Calculated properties

## reaction Pt(CH3)3(Cp)* → Pt(CH2)(CH3)2(Cp)* + H* on Pt(111)
harmonic transition-state theory on rev-vdW-DF2 results
remark: this method missed its lab check on barriers
log10 of the forward rate constant in s⁻¹ (200 °C): 4.6
log10 of the forward rate constant in s⁻¹ (300 °C): 6.0
log10 of the forward rate constant in s⁻¹ (400 °C): 7.0
log10 of the reaction probability per collision from the gas (300 °C): -1.1

## elementary step HCHO(ad) → HCO(ad) + H(ad) on acac-modified Mo(110) (ligand density 2.3 nm⁻²), 1.75 nm² cell, acac: acetylacetonate
harmonic transition-state theory on rev-vdW-DF2 results
remark: this method missed its lab check on clean surfaces' barriers; the layer has a lower arrangement that the search missed
log10 of the forward rate constant in s⁻¹ (200 °C): 10.6
log10 of the forward rate constant in s⁻¹ (300 °C): 11.1
log10 of the forward rate constant in s⁻¹ (400 °C): 11.4